crystal	space group	system	functional	result	lab value
ScAl4As5	I-4	-	LDA	enthalpy of formation -0.50 eV per atom	-
SrCaBr2	R-3m	-	HSE06	enthalpy of formation -1.55 eV per atom	-
RhCu2Mg3	P4/mmm	-	rVV10	density of states within about 0.2 eV of the Fermi energy 0.344 states/eV per atom	-
TaVIr2O8	Immm	-	N12	V/N 10.6 Å³/atom	-
4H-SiC	P6_3mc	-	r2SCAN	a-axis length 3.077 Å; cell length c 10.07 Å; theoretical density 3.225 g cm⁻³; mean nearest-neighbour distance 1.884 Å	a = 3.08 Å (4H, may contain about 1 at% Al, X-ray diffraction), density 3.2 g/cm³ (4H)
HfZrTiTe3S3	P1	-	LDA	density of states within about 0.4 eV of the Fermi energy 0.338 states/eV per atom	-
Zn2TiO4	Pbam	in the Zn2HfO4 lattice	LAK	theoretical lowest direct band-gap energy E_dir 2.657 eV	unstrained Zn2TiO4 (cubic inverse spinel, Fd-3m): optical gap 3.44 eV (direct Tauc plot, phase assigned within multiphase powder, diffuse reflectance Tauc plot)
CoPtSe4	P2/m	-	sX-LDA	density of states within about 0.2 eV of the Fermi energy 0.270 states/eV per atom	-